{"compound": "LuNiC2", "space_group": "Amm2, #38", "method": "r²SCAN", "N_5d(EF) of Lu in states/(eV·Lu atom)": 0.32, "N_4f(EF) of Lu in states/(eV·Lu atom)": 0.002, "N_3d(EF) of Ni in states/(eV·Ni atom)": 0.26, "N_2p(EF) of C in states/(eV·C atom)": 0.13}
{"compound": "Sr8P5Te", "space_group": "I-4", "method": "r²SCAN+rVV10", "N_4d(EF) of Sr in states/(eV·Sr atom)": 0.20, "N_3p(EF) of P in states/(eV·P atom)": 1.23, "N_5s(EF) of Te in states/(eV·Te atom)": 0.005, "N_5p(EF) of Te in states/(eV·Te atom)": 0.20}